First-principles data

At the DFT-r2SCAN level, polar orthorhombic (Pca21) ZrO2 with Co on 6.25% of the cation sites and compensating vacancies on 3.12% of the O sites (stress-free, one quasi-random Zr30Co2O62 cell, single domain, axis 1 the long one and 3 along the polarization as counted from fluorite) (remark: not checked against measurements) shows a stiffness coefficient C44 of 73 GPa, a stiffness coefficient C55 of 65 GPa and a stiffness coefficient C66 of 99 GPa.

At the DFT-HSE06 level, Pca2₁ Hf0.5Zr0.5O2 with 6.25% Ta on cation sites and 3.12% N on anion sites (stress-free, one quasi-random Hf15Zr15Ta2O62N2 cell, single domain, axis 1 the long one and 3 along the polarization as counted from fluorite) (remark: not checked against measurements) shows a stiffness coefficient C44 of 94 GPa, a stiffness coefficient C55 of 86 GPa and a stiffness coefficient C66 of 128 GPa.